[DFT-r2SCAN] tantalum at the Σ9 (114)[1-10] symmetric tilt grain boundary in bcc tungsten, solute on the W site 2.0 Å away from the interface plane, boundary area of 0.85 nm² per solute atom (remark: this method missed its lab check): E_seg relative to a substitutional site in bulk W (negative if bound) = 0.16 eV